Calculated properties

Q: What does r2SCAN meta-GGA give for tetragonal LaIrPtSn$_{2}$ (P4/nmm, No. 129)?
A: The imaginary part of the interband dielectric function at 0.5 eV is 68, the imaginary part of the interband dielectric function at 0.75 eV is 53, the imaginary part of the interband dielectric function at 1 eV is 37, the imaginary part of the interband dielectric function at 1.25 eV is 21, the imaginary part of the interband dielectric function at 1.5 eV is 14 and the imaginary part of the interband dielectric function at 2 eV is 11.

Task: estimate the r2SCAN meta-GGA result for tetragonal Sc$_{3}$RhGa$_{2}$ (P4/mmm, No. 123).
Answer: imaginary part of the interband dielectric function at 0.5 eV 16, imaginary part of the interband dielectric function at 0.75 eV 19, imaginary part of the interband dielectric function at 1 eV 30, imaginary part of the interband dielectric function at 1.25 eV 39, imaginary part of the interband dielectric function at 1.5 eV 31 and imaginary part of the interband dielectric function at 2 eV 23

Q: What does r2SCAN meta-GGA give for monoclinic Sc$_{2}$Pt$_{3}$Zn$_{2}$ (C2/m, No. 12)?
A: The imaginary part of the interband dielectric function at 0.5 eV is 48, the imaginary part of the interband dielectric function at 0.75 eV is 33, the imaginary part of the interband dielectric function at 1 eV is 28, the imaginary part of the interband dielectric function at 1.25 eV is 28, the imaginary part of the interband dielectric function at 1.5 eV is 24 and the imaginary part of the interband dielectric function at 2 eV is 19.

Task: estimate the r²SCAN+rVV10 result for GdPo (P-6m2).
Answer: imaginary part of the interband dielectric function at 0.5 eV 2.7, imaginary part of the interband dielectric function at 0.75 eV 4.4, imaginary part of the interband dielectric function at 1 eV 7.1, imaginary part of the interband dielectric function at 1.25 eV 7.9, imaginary part of the interband dielectric function at 1.5 eV 9.3 and imaginary part of the interband dielectric function at 2 eV 7.4

Q: What does r2SCAN meta-GGA give for monoclinic RhPd$_{3}$B$_{2}$ (Pm, No. 6)?
A: The imaginary part of the interband dielectric function at 0.5 eV is 41, the imaginary part of the interband dielectric function at 0.75 eV is 23, the imaginary part of the interband dielectric function at 1 eV is 14, the imaginary part of the interband dielectric function at 1.25 eV is 16, the imaginary part of the interband dielectric function at 1.5 eV is 17 and the imaginary part of the interband dielectric function at 2 eV is 15.

Task: estimate the r2SCAN meta-GGA result for monoclinic Ca$_{3}$In$_{2}$Ge$_{4}$ (C2/m, No. 12).
Answer: imaginary part of the interband dielectric function at 0.5 eV 12, imaginary part of the interband dielectric function at 0.75 eV 9.7, imaginary part of the interband dielectric function at 1 eV 13, imaginary part of the interband dielectric function at 1.25 eV 18, imaginary part of the interband dielectric function at 1.5 eV 23 and imaginary part of the interband dielectric function at 2 eV 25

Task: estimate the r2SCAN meta-GGA result for Ta4GaC2S (P-6m2).
Answer: imaginary part of the interband dielectric function at 0.5 eV 55, imaginary part of the interband dielectric function at 0.75 eV 68, imaginary part of the interband dielectric function at 1 eV 47, imaginary part of the interband dielectric function at 1.25 eV 38, imaginary part of the interband dielectric function at 1.5 eV 25 and imaginary part of the interband dielectric function at 2 eV 16

Task: estimate the r2SCAN meta-GGA result for SrCaAu2Al2 (P-3m1).
Answer: imaginary part of the interband dielectric function at 3 eV 3.9 and imaginary part of the interband dielectric function at 5 eV 5.6

Task: estimate the r2SCAN meta-GGA result for La4Ge3 (I-43d).
Answer: imaginary part of the interband dielectric function at 0.5 eV 16, imaginary part of the interband dielectric function at 0.75 eV 32, imaginary part of the interband dielectric function at 1 eV 27, imaginary part of the interband dielectric function at 1.25 eV 23, imaginary part of the interband dielectric function at 1.5 eV 19 and imaginary part of the interband dielectric function at 2 eV 15

Q: What does r²SCAN+rVV10 give for hexagonal CsYbSe$_{2}$ (P6$_{3}$/mmc, No. 194)?
A: The imaginary part of the interband dielectric function at 3 eV is 0.97 and the imaginary part of the interband dielectric function at 5 eV is 3.9.

Task: estimate the r2SCAN meta-GGA result for tetragonal Y$_{3}$MgNi$_{2}$ (P4/mmm, No. 123).
Answer: imaginary part of the interband dielectric function at 0.5 eV 51, imaginary part of the interband dielectric function at 0.75 eV 35, imaginary part of the interband dielectric function at 1 eV 21, imaginary part of the interband dielectric function at 1.25 eV 13, imaginary part of the interband dielectric function at 1.5 eV 12 and imaginary part of the interband dielectric function at 2 eV 12

Task: estimate the r2SCAN meta-GGA result for tetragonal Y$_{2}$Hf$_{2}$Sn$_{2}$N (I4/mmm, No. 139).
Answer: imaginary part of the interband dielectric function at 0.5 eV 47, imaginary part of the interband dielectric function at 0.75 eV 37, imaginary part of the interband dielectric function at 1 eV 20, imaginary part of the interband dielectric function at 1.25 eV 16, imaginary part of the interband dielectric function at 1.5 eV 16 and imaginary part of the interband dielectric function at 2 eV 16